Computed values

amorphous SiO2 with 4.1 OH per nm², etch step (*O)2SiF(OH) + HF(g) + NH3(g) → (*O)2SiF2 + H2O(g) + NH3(g) (HF replacing OH, with NH3 as the proton's relay), at a site where one Si atom starts bonded to F at 1.59, O at 1.59, O at 1.61, O at 1.63 Å, 1.45 nm² cell by RPBE//r2SCAN+rVV10 (remark: not checked against measurements; a proton is already shared or passed in the adsorbed state; one patch of a glass that a learned potential made; one site of one small amorphous model; the reference surface relaxed to a lower form; the surface is metastable, as it has a lower form) => co-adsorption energy of both molecules before reaction (negative if bound) -0.74 eV